With r²SCAN+D3(BJ)-ATM, we obtain for Zr3C2N (P-31m) (remark: doubtful: it includes the strain energy of another functional's geometry) an energy relative to the P6322 order of 4.692 meV/atom.